## amorphous oxide of In and Ga in the atomic ratio 3:1, O atom (bonded to 3 In and 1 Ga; 3.09 Å from the defect) at an O vacancy with one H 3.6 Å away (charge -1; as H on metal; the missing O was bonded to 3 In and 1 Ga; the metals nearest to the vacant site are Ga at 1.3 Å, In at 1.7 Å, In at 2.6 Å, In at 2.6 Å and In at 3.7 Å)
r2SCAN meta-GGA results
remark: not checked against measurements; a learned potential made the glass; metals trap two of the electrons, and in HSE06 such forms are almost never as stable as charge +1; without the cell's charged background, about 0.2 eV higher per unit of positive charge; with the core hole its sign may differ
initial-state O 1s binding-energy shift (relative to its element's mean in the defect-free film): 0.60 eV
initial-state O 1s binding-energy shift (relative to the same atom without the defect): 0.06 eV

## Cl2 on clean monoclinic HfO2(001), molecular adsorbate, areal density 0.95 nm⁻²
rev-vdW-DF2//r2SCAN+rVV10 results
remark: not checked against measurements; partly dissociated, with a bond stretched by over 18%; the surface is metastable, as it has a lower form; at best metastable, as a reacted form is lower in r2SCAN+rVV10; a bond of the surface opens
adsorption energy (negative if bound): -0.84 eV

## amorphous oxide with a metal composition of In:Ga:Zn = 1:3:6, Ga atom (bonded to 4 O; 3.16 Å from the defect) at interstitial H (charge -1; as H on metal; nearest metals Zn at 1.7 Å, Zn at 1.8 Å, Zn at 1.9 Å, Zn at 2.4 Å and Ga at 3.1 Å)
HSE06 on r2SCAN geometries results
remark: such values missed their lab check; a learned potential made the glass; usually not the lowest form at this charge; includes a lasting rearrangement of the glass
quadrupole coupling C_Q of ⁷¹Ga: 8.6 MHz

## amorphous In-Ga oxide (In:Ga = 1:2), O atom (bonded to 1 In and 2 Ga; 2.63 Å from the defect) (the lower in coupling of 2 such) at an O vacancy holding two H (charge 0; as two H on metals; the missing O was bonded to 3 Ga; nearest metals Ga at 1.9 Å, Ga at 2.3 Å, Ga at 2.4 Å, Ga at 2.9 Å and Ga at 3.0 Å)
LAK on r2SCAN geometries results
remark: such values missed their lab check; a learned potential made the glass
quadrupole coupling C_Q of ¹⁷O: 3.69 MHz